Calculations on ordered Si0.25Ge0.75 [P3m1, No. 156] with GGA-PBE yield a calculated direct band gap of 0.163 eV.

Calculations on ordered Ga0.5Al0.5As [P3m1, No. 156] (P3m1 order with 33% unlike pairs) with DFT-LDA (remark: doubtful: it includes the strain energy of another functional's geometry) yield an energy relative to the P3m1 ordering with 17% unlike pairs of 1.024 meV/atom.

With GGA-PBEsol, we obtain for AlLa2MnO6 [P4/mmm, No. 123] (at 5 GPa) (remark: doubtful) a net magnetic moment μ of 0.35 μB/atom.

With r²SCAN, we obtain for Pd8Ge3Si5 [Cm] an electronic density of states near the Fermi level (within about 0.4 eV) of 0.251 states/eV per atom.

Calculations on LaScB2S6 [R-3] with r²SCAN yield an a of 6.145 Å, a unit-cell parameter c of 20.22 Å, a density of 2.997 g/cm3 and a ⟨dNN⟩ of 2.002 Å.

Calculations on Ag2CuO3 [C2/c, No. 15] (+1.5% uniaxial strain along [100]) with GGA-PBEsol yield a distance from copper to the furthest atom in its first coordination sphere of 1.913 Å and a mean transverse normal strain of -0.756 %.

With r²SCAN, we obtain for PbSiSn2 [R3m, No. 160] (+2% uniaxial strain along [0001], other dimensions held) a ⟨dNN⟩ of 2.707 Å, a d_min(Pb–first shell) of 2.755 Å and a distance from lead to the furthest atom in its first coordination sphere of 2.962 Å.

Calculations on CHf4N3 [C2/m, No. 12] (C2/m order with 38% unlike pairs) with AM05 (remark: doubtful: it includes the strain energy of another functional's geometry) yield a ΔEf of -1.67 eV per atom.

With GGA-PBE, we obtain for 4H-CSi (-1.5% biaxial strain in the (0001) plane) an electron effective mass m* of 0.35 mₑ. In experiments on unstrained CSi (4H, P63mc), the electron mass is 0.36 m_e (conductivity).

Calculations on CN3Ru2Ta2 [P3m1, No. 156] with MACE-MPA-0 (machine-learned potential) yield a ΔEf of -0.21 eV per atom.

Calculations on TaTi [Cmmm, No. 65] (+1% biaxial strain in the (001) plane) with rSCAN yield an electronic density of states near the Fermi level (within about 0.2 eV) of 1.725 states/eV per atom, a ⟨vF⟩ of 3.578 10⁵ m/s, an energy relative to the unstrained structure of 2.232 meV/atom and a mean in-plane normal stress in the tension-positive convention of 1.893 GPa.

With GGA-PBEsol, we obtain for ordered ScIn0.5Ga0.5O3 [P-6m2, No. 187] a cell volume per atom of 11.9 Å³/atom.